Simulation summary

Task: estimate the RPBE ΔSCF on r2SCAN+rVV10 geometries result for a Cl atom (in Cl4MoO; bonded to Mo) of reacted MoOCl4 (split into Cl4Mo (on N and Ta) and O (on Ta)) on clean cubic TaN(100) in a distorted geometry (coverage 0.65 × 10¹⁴ cm⁻²) (remark: its lab check passed, but had no case like this; the thin slab distorts; the surface is metastable, as it has a lower form; the slab is probably too thin, so it may be 0.4 eV off; other products may be lower).
Answer: core-level Cl 2p3/2 binding energy (from the Fermi level, calibrated to one measured line) 197.37 eV

Q: What does RPBE ΔSCF on r2SCAN+rVV10 geometries give for a Cl atom (bonded to Si) of intact adsorbed SiMeCl3 on pristine Mo(110) (coverage 0.89 × 10¹⁴ cm⁻²) (remark: its lab check passed, but had no case like this; at best metastable, as a reacted form is lower; the hole is probably overscreened in this small cell; a charge-transfer final state, so the main line may lie higher)?
A: The core-level Cl 2p3/2 binding energy (from the Fermi level, calibrated to one measured line) is 200.77 eV.